Q: What does r²SCAN+rVV10 give for pyridine adsorbed on fluorinated monoclinic ZrO2(001), with 7.5 bridging F per nm² (coverage 0.93 × 10¹⁴ cm⁻², molecular state)?
A: The deformation energy of the surface is 0.26 eV, the deformation energy of the adsorbate is 0.02 eV, the interaction energy of the deformed adsorbate and surface is -1.81 eV and the nonlocal dispersion term of the adsorption energy is -0.37 eV.